{"formula": "Pb₂Pd", "case": "(100)-oriented film, about 14 Å thick", "xc": "r2SCAN+SOC", "calculated band gap [eV]": 0.00}
{"formula": "Li4CuNCl2", "sg": "Immm", "case": "(100) surface, 5.4 Å film", "xc": "r2SCAN+D3(BJ)", "calculated band gap [eV]": 0.00}
{"formula": "MnW₃V₄", "sg": "P4/mmm", "xc": "PET-OMat-S (machine-learned potential)", "min. optical phonon freq. at Γ (imag. as negative) [cm⁻¹]": 59.00}
{"formula": "In₅AgLa", "sg": "P4/mmm", "case": "Sr_{La}, 1 in 4", "xc": "HSE06", "remark": "doubtful: it includes the strain energy of another functional's geometry", "substitution energy [eV]": 0.96}
{"formula": "Pd12Ag3Ge", "sg": "P4/mmm", "case": "neutral Pd vacancy (site 1 of 5), 32-atom cell, from the pure elements", "xc": "PBEsol", "E_form [eV]": 1.30}
{"formula": "Cu₂SrAs₂", "case": "(100)-oriented film, about 11 Å thick (on the ordered crystal's own axes)", "xc": "HSE06", "vacuum work function [eV]": 4.03}
{"formula": "chalcopyrite cadmium silicon arsenide", "case": "Ni_{Si}, 1 in 10", "xc": "mBJ", "calculated largest energy gap near the Fermi level [eV]": 0.951, "calculated energy gap between occupied and unoccupied states [eV]": 0.000, "measured": "undoped CdSiAs2 (chalcopyrite, I-42d): band gap 1.6 eV (298 K)"}
{"formula": "PtNi3", "sg": "R-3m", "case": "(10-10) surface, 6.8 Å film", "xc": "HSE06", "N(E) within ~0.2 eV of E_F [states/eV per atom]": 0.325, "spin polarization P close to the Fermi level [%]": -25.03, "maximum local spin moment [μ_B]": 1.306}